Simulation summary

Within DFT-r2SCAN, lanthanum palladium silicide (LaPd$_{6}$Si$_{3}$) in No. 186 is found to have a D$_{calc}$ of 8.19 g/cm³, an E$_{hull}$ (compound itself excluded from the hull) of 215 meV atom⁻¹, an E$_{coh}$ per atom of 4.85 eV atom⁻¹ and a Fermi-level density of states of 0.23 per eV per atom.

Ni2ZrO4 in P1 was studied in r²SCAN+U, where its D$_{calc}$ equals 5.94 g/cm³ and its E$_{hull}$ (compound itself excluded from the hull) equals 99 meV atom⁻¹.

Within DFT-r2SCAN, aluminum ruthenium oxide (Al$_{2}$RuO$_{6}$) in No. 113 is found to have a D$_{calc}$ of 4.85 g/cm³, an E$_{hull}$ (compound itself excluded from the hull) of 108 meV atom⁻¹, an E$_{coh}$ per atom of 5.53 eV atom⁻¹ and a Fermi-level density of states of 0.22 per eV per atom.

Within DFT-r2SCAN, hafnium manganese zinc carbide (Hf$_{2}$Mn$_{4}$Zn$_{3}$C$_{3}$) in No. 15 is found to have a D$_{calc}$ of 8.95 g/cm³, an E$_{hull}$ (compound itself excluded from the hull) of 91 meV atom⁻¹, an E$_{coh}$ per atom of 4.75 eV atom⁻¹ and a Fermi-level density of states of 0.10 per eV per atom.

Within DFT-r2SCAN, yttrium silver palladium oxide (YAg$_{3}$PdO$_{4}$) in No. 129 is found to have a D$_{calc}$ of 6.78 g/cm³, an E$_{hull}$ (compound itself excluded from the hull) of 324 meV atom⁻¹, an E$_{coh}$ per atom of 4.15 eV atom⁻¹ and a Fermi-level density of states of 0.23 per eV per atom.

Within DFT-PBEsol, ScVGe in P-62m is found to have a D$_{calc}$ of 5.54 g/cm³, an E$_{hull}$ (compound itself excluded from the hull) of 119 meV atom⁻¹ and a Fermi-level density of states of 0.40 per eV per atom.

Within DFT-r2SCAN, barium ruthenium oxide (Ba$_{3}$RuO$_{5}$) in No. 58 is found to have a D$_{calc}$ of 6.57 g/cm³, an E$_{hull}$ (compound itself excluded from the hull) of -10 meV atom⁻¹, an E$_{coh}$ per atom of 5.37 eV atom⁻¹ and a Fermi-level density of states of 0.12 per eV per atom.

Within DFT-r2SCAN, YFeScCrN$_{4}$ in No. 8 is found to have a D$_{calc}$ of 5.68 g/cm³ and an E$_{coh}$ per atom of 5.67 eV atom⁻¹.

Within DFT-r2SCAN, iron beryllium silicide (FeBeSi) in No. 107 is found to have a D$_{calc}$ of 5.40 g/cm³, an E$_{hull}$ (compound itself excluded from the hull) of 17 meV atom⁻¹ and an E$_{coh}$ per atom of 4.63 eV atom⁻¹. Measurements on FeBeSi (Γ) find a density of 5.13 g/cm³.

Within DFT-r2SCAN, MnFeHfN3 in Cm is found to have a D$_{calc}$ of 7.72 g/cm³, an E$_{hull}$ (compound itself excluded from the hull) of 45 meV atom⁻¹ and an E$_{coh}$ per atom of 5.69 eV atom⁻¹.

yttrium zirconium telluride (YZr$_{2}$Te$_{3}$) in No. 8 was studied in r²SCAN+rVV10, where its D$_{calc}$ equals 7.06 g/cm³, its E$_{hull}$ (compound itself excluded from the hull) equals 66 meV atom⁻¹, its E$_{coh}$ per atom equals 5.17 eV atom⁻¹ and its Fermi-level density of states equals 0.33 per eV per atom.

Within r²SCAN+rVV10, Sn$_{3}$Te$_{2}$S$_{10}$ in No. 12 is found to have a D$_{calc}$ of 4.33 g/cm³, an E$_{hull}$ (compound itself excluded from the hull) of 41 meV atom⁻¹ and an E$_{coh}$ per atom of 3.35 eV atom⁻¹.

Within r²SCAN+rVV10, copper antimonide (Cu$_{3}$Sb$_{2}$) in No. 62 is found to have a D$_{calc}$ of 8.35 g/cm³, an E$_{hull}$ (compound itself excluded from the hull) of 116 meV atom⁻¹, an E$_{coh}$ per atom of 3.48 eV atom⁻¹ and a Fermi-level density of states of 0.36 per eV per atom.

ruthenium aluminum antimonide (Ru$_{3}$AlSb$_{4}$) in No. 6 was studied in r²SCAN+rVV10, where its D$_{calc}$ equals 8.73 g/cm³, its E$_{hull}$ (compound itself excluded from the hull) equals 99 meV atom⁻¹, its E$_{coh}$ per atom equals 4.67 eV atom⁻¹ and its Fermi-level density of states equals 0.28 per eV per atom.

Within DFT-r2SCAN, strontium hafnium tin sulfide (SrHfSnS$_{5}$) in No. 15 is found to have a D$_{calc}$ of 4.41 g/cm³, an E$_{hull}$ (compound itself excluded from the hull) of 55 meV atom⁻¹ and an E$_{coh}$ per atom of 4.71 eV atom⁻¹.

Within DFT-r2SCAN, BaFe$_{2}$TeO$_{6}$ in No. 36 is found to have a D$_{calc}$ of 5.77 g/cm³, an E$_{hull}$ (compound itself excluded from the hull) of 53 meV atom⁻¹ and an E$_{coh}$ per atom of 4.91 eV atom⁻¹.

Within DFT-r2SCAN, YCoSi2 in R-3m is found to have a D$_{calc}$ of 5.25 g/cm³, an E$_{hull}$ (compound itself excluded from the hull) of 16 meV atom⁻¹, an E$_{coh}$ per atom of 5.28 eV atom⁻¹ and a Fermi-level density of states of 0.40 per eV per atom.

Within DFT-r2SCAN, scandium titanium nitride (Sc$_{10}$Ti$_{13}$N$_{27}$) in No. 12 is found to have a D$_{calc}$ of 4.39 g/cm³, an E$_{hull}$ (compound itself excluded from the hull) of 49 meV atom⁻¹, an E$_{coh}$ per atom of 6.47 eV atom⁻¹ and a Fermi-level density of states of 0.10 per eV per atom.

yttrium tin tantalum nitride (YSn$_{2}$TaN$_{4}$) in No. 15 was studied in r²SCAN+rVV10, where its D$_{calc}$ equals 6.86 g/cm³, its E$_{hull}$ (compound itself excluded from the hull) equals 300 meV atom⁻¹ and its E$_{coh}$ per atom equals 5.53 eV atom⁻¹.

Within DFT-r2SCAN, cobalt monosilicide (CoSi) in No. 14 is found to have a D$_{calc}$ of 6.85 g/cm³, an E$_{hull}$ (compound itself excluded from the hull) of 29 meV atom⁻¹, an E$_{coh}$ per atom of 5.13 eV atom⁻¹ and a Fermi-level density of states of 0.10 per eV per atom. Experimentally, CoSi (B20, P213) has a density of 6.5 g/cm³.

Within r²SCAN+rVV10, NaMoGeP3 in P3m1 is found to have a D$_{calc}$ of 4.22 g/cm³, an E$_{hull}$ (compound itself excluded from the hull) of 99 meV atom⁻¹ and an E$_{coh}$ per atom of 4.01 eV atom⁻¹.

indium silicide (In$_{7}$Si) in No. 166 was studied in DFT-PBEsol, where its D$_{calc}$ equals 6.68 g/cm³ and its Fermi-level density of states equals 0.39 per eV per atom.

iron indium silicide (FeIn$_{2}$Si) in No. 11 (non-spin-polarized) was studied in DFT-r2SCAN, where its D$_{calc}$ equals 7.04 g/cm³, its E$_{coh}$ per atom equals 3.65 eV atom⁻¹ and its Fermi-level density of states equals 0.272 per eV per atom.

YBi2SbTe6 in Pm was studied in r²SCAN+rVV10, where its D$_{calc}$ equals 6.70 g/cm³, its E$_{hull}$ (compound itself excluded from the hull) equals 17 meV atom⁻¹ and its E$_{coh}$ per atom equals 3.30 eV atom⁻¹.

Mo3O5 in P21/c was studied in r²SCAN+U, where its D$_{calc}$ equals 6.47 g/cm³, its E$_{hull}$ (compound itself excluded from the hull) equals 43 meV atom⁻¹ and its Fermi-level density of states equals 0.02 per eV per atom.

mercury niobium selenide (HgNbSe$_{3}$) in No. 5 was studied in r²SCAN+rVV10, where its D$_{calc}$ equals 6.45 g/cm³, its E$_{hull}$ (compound itself excluded from the hull) equals 73 meV atom⁻¹ and its E$_{coh}$ per atom equals 3.76 eV atom⁻¹.

Within DFT-r2SCAN, chromium germanide (Cr$_{5}$Ge) in No. 164 is found to have a D$_{calc}$ of 6.98 g/cm³, an E$_{hull}$ (compound itself excluded from the hull) of 30 meV atom⁻¹, an E$_{coh}$ per atom of 3.53 eV atom⁻¹ and a Fermi-level density of states of 0.50 per eV per atom.

Within DFT-r2SCAN, copper vanadium oxide (CuV$_{8}$O$_{20}$) in No. 10 is found to have a D$_{calc}$ of 3.66 g/cm³, an E$_{hull}$ (compound itself excluded from the hull) of 31 meV atom⁻¹, an E$_{coh}$ per atom of 5.76 eV atom⁻¹ and a Fermi-level density of states of 0.23 per eV per atom.

gallium phosphide (Ga$_{3}$P$_{4}$) in No. 194 was studied in r²SCAN+rVV10, where its D$_{calc}$ equals 4.01 g/cm³, its E$_{hull}$ (compound itself excluded from the hull) equals 329 meV atom⁻¹, its E$_{coh}$ per atom equals 3.44 eV atom⁻¹ and its Fermi-level density of states equals 0.22 per eV per atom.

Within DFT-r2SCAN, niobium pentoxide (Nb$_{2}$O$_{5}$) in No. 5 is found to have a D$_{calc}$ of 5.55 g/cm³, an E$_{hull}$ (compound itself excluded from the hull) of 354 meV atom⁻¹ and an E$_{coh}$ per atom of 6.40 eV atom⁻¹. In experiments on Nb2O5 (monoclinic), the density is 4.6 g/cm³. In experiments on Nb2O5 (phase not stated), the cohesive energy is 6.85 eV per atom (atomization enthalpy at 298 K, from measured heats, thermochemical cycle).

intermetallic TaNbMn$_{4}$Sn$_{2}$ in No. 123 was studied in DFT-r2SCAN, where its D$_{calc}$ equals 9.25 g/cm³, its E$_{hull}$ (compound itself excluded from the hull) equals 25 meV atom⁻¹, its E$_{coh}$ per atom equals 4.31 eV atom⁻¹ and its Fermi-level density of states equals 0.37 per eV per atom.

Within r²SCAN+U, cesium copper nickel oxide (CsCuNi$_{3}$O$_{8}$) in No. 194 is found to have a D$_{calc}$ of 4.18 g/cm³ and an E$_{hull}$ (compound itself excluded from the hull) of 27 meV atom⁻¹.